DFT results

Ruddlesden-Popper Sr3Mn2O7 was studied in r2SCAN, for its lowest face, where its surface energy equals 0.63 J/m² and its ionisation energy of the face equals 3.63 eV.
Within r2SCAN, for its lowest face, Nb2BN [Cmcm, #63] is found to have a surface energy of 1.69 J/m² and a work function of 2.85 eV.
α-Sr2VO4 was studied in r2SCAN+U, for its lowest face, where its surface energy equals 0.67 J/m² and its ionisation energy of the face equals 2.17 eV.
Within r2SCAN, for its lowest face, Mn5GeB2 [I4/mcm, #140] is found to have a surface energy of 1.59 J/m² and a work function of 4.60 eV.
Within r2SCAN+rVV10, for its lowest face, La4Ru [I4_1/amd, #141] is found to have a surface energy of 0.79 J/m² and a work function of 2.80 eV.
SrMg4Ag2 [P4_2/mnm, #136] was studied in r2SCAN+rVV10, for its lowest face, where its surface energy equals 0.88 J/m² and its work function equals 3.59 eV.
NiPdSi [P-62m, #189] was studied in r2SCAN, for its lowest face, where its surface energy equals 1.72 J/m² and its work function equals 4.96 eV.
Within r2SCAN, for its lowest face, BiRu2O6 [P-31m, #162] is found to have a surface energy of 0.66 J/m² and an ionisation energy of the face of 4.26 eV.
Within r2SCAN, for its lowest face, MnCo3B4 [Pm, #6] is found to have a surface energy of 2.04 J/m² and a work function of 5.12 eV.
Within r2SCAN, for its lowest face, Sc2Hf3N4 [P-3m1, #164] is found to have a surface energy of 1.59 J/m² and a work function of 2.90 eV.
MgTi4N5 [Immm] was studied in r2SCAN, for its lowest face, where its surface energy equals 1.40 J/m² and its work function equals 2.83 eV.
Within r2SCAN, for its lowest face, Zr6ZnTe2 [P-62m] is found to have a surface energy of 1.34 J/m² and a work function of 3.56 eV.
Ti4AlGe7 [I-4m2] was studied in r2SCAN+rVV10, for its lowest face, where its surface energy equals 1.47 J/m² and its work function equals 4.27 eV.
VFe2B4 [Immm, #71] was studied in PBEsol, for its lowest face, where its surface energy equals 2.72 J/m² and its work function equals 5.02 eV.
Within r2SCAN, for its lowest face, Sr3Fe2O7 [I4/mmm] is found to have a surface energy of 0.64 J/m² and a work function of 2.89 eV.
Within r2SCAN, for its lowest face, Mn4FeAl5 [P4/mmm, #123] is found to have a surface energy of 1.57 J/m² and a work function of 4.62 eV.
Within r2SCAN, for its lowest face, DyRu2P2 [I4/mmm] is found to have a surface energy of 1.25 J/m² and a work function of 3.90 eV.
Within r2SCAN+rVV10, for its lowest face, ordered Cd0.8Zn0.2Te [I-4, #82] is found to have a surface energy of 0.38 J/m² and an ionisation energy of the face of 5.49 eV.
Within r2SCAN, for its lowest face, Fe5Ga3 [Cmmm, #65] is found to have a surface energy of 1.52 J/m² and a work function of 4.65 eV.
Within r2SCAN, for its lowest face, gadolinium nickelate [Pnma, #62] is found to have a surface energy of 1.39 J/m² and a work function of 5.87 eV.
Within r2SCAN, for its lowest face, MgZr2In5 [Pbam, #55] is found to have a surface energy of 0.73 J/m² and a work function of 4.18 eV.
Within r2SCAN+rVV10, for its lowest face, Ni4Sb3Te5 [R3, #146] is found to have a surface energy of 0.62 J/m² and a work function of 4.67 eV.
Within r2SCAN, for its lowest face, BiCd2O2(AsO4) [Cmc2_1, #36] is found to have a surface energy of 0.53 J/m² and an ionisation energy of the face of 6.01 eV.
SrSb2 [C2/m] was studied in r2SCAN, for its lowest face, where its surface energy equals 0.25 J/m² and its work function equals 3.78 eV.
Mn3Co3Ga2 [R3m] was studied in r2SCAN, for its lowest face, where its surface energy equals 2.01 J/m² and its work function equals 4.63 eV.
Sc4SeS4 [Cm] was studied in r2SCAN+rVV10, for its lowest face, where its surface energy equals 0.69 J/m² and its work function equals 4.27 eV.
Sc5Sn2Bi2 [Cmce, #64] was studied in r2SCAN+rVV10, for its lowest face, where its surface energy equals 0.82 J/m² and its work function equals 4.35 eV.
Within r2SCAN, for its lowest face, MnCoGa [I4mm, #107] is found to have a surface energy of 1.53 J/m² and a work function of 3.82 eV.
Within r2SCAN, for its lowest face, ordered Hg0.25Cd0.75 [P6_3/mmc, #194] is found to have a surface energy of 0.28 J/m² and a work function of 3.85 eV.
TaV2C [Cmcm, #63] was studied in r2SCAN, for its lowest face, where its surface energy equals 2.81 J/m² and its work function equals 4.35 eV.
Within r2SCAN+rVV10, for its lowest face, CuSn4S8 [F-43m, #216] is found to have a surface energy of 0.21 J/m² and a work function of 5.23 eV.
Within r2SCAN, for its lowest face, Fe3Ge [Pm-3m] is found to have a surface energy of 1.79 J/m² and a work function of 4.65 eV.